Calculated properties

[LDA] Sc2InN3 (scandium indium nitride) (P-3m1), +2% biaxial strain in the (0001) plane: ε_⊥ (normal to the (0001) plane) = -1.109 %
[PBEsol] CuSn (P6/mmm), +1.2% biaxial strain in the (0001) plane: ε_⊥ (normal to the (0001) plane) = -1.707 %
[LDA] SnSi11 (tin silicide) (R3), +3% biaxial strain in the (0001) plane: ε_⊥ (normal to the (0001) plane) = -0.983 %
[PBE] Zn5Ge (zinc germanide) (R32), +1.5% biaxial strain in the (0001) plane: ε_⊥ (normal to the (0001) plane) = -2.382 %
[PBE] TiCoNiSi3 (titanium cobalt nickel silicide) (R3m), +2% biaxial strain in the (0001) plane: ε_⊥ (normal to the (0001) plane) = -1.649 %
[rev-vdW-DF2] MoSeTe (P-3m1), +0.5% biaxial strain in the (0001) plane: ε_⊥ (normal to the (0001) plane) = -0.242 %
[PBE] Al5PAs4 (R3m), +3% biaxial strain in the (0001) plane: ε_⊥ (normal to the (0001) plane) = -1.391 %
[PBEsol] MgGeN2 (R-3m), +2% biaxial strain in the (0001) plane: ε_⊥ (normal to the (0001) plane) = -0.496 %
[LDA] AuGaTe2 (gold gallium telluride) (P3m1), +1% biaxial strain in the (0001) plane: ε_⊥ (normal to the (0001) plane) = -0.794 %
[PBEsol] WMoSi2C4 (P3m1), -1% biaxial strain in the (0001) plane: ε_⊥ (normal to the (0001) plane) = 0.609 %
[PBE] ScGaN2 (scandium gallium nitride) (R-3m), -0.5% biaxial strain in the (0001) plane: ε_⊥ (normal to the (0001) plane) = 0.222 %
[PBE] VN (vanadium nitride) (P63mc), +1% biaxial strain in the (0001) plane: ε_⊥ (normal to the (0001) plane) = -0.817 %